Computed values

- LaYb3S6 (lanthanum ytterbium sulfide) (No. 11), (10-2)-oriented surface, La termination above S: r²SCAN+rVV10 work function 5.3 eV
- Y4Se2S (No. 166), (10-17)-oriented surface, Y2Se termination above S: r²SCAN+rVV10 work function 2.9 eV
- Ca2MnPt3 intermetallic (No. 166), (0001)-oriented surface, Mn termination above Ca: r2SCAN work function 3.1 eV
- Zr6In2N (zirconium indium nitride) (No. 225), (110)-oriented surface, Zr2In2N termination above 4 Zr: r2SCAN work function 3.6 eV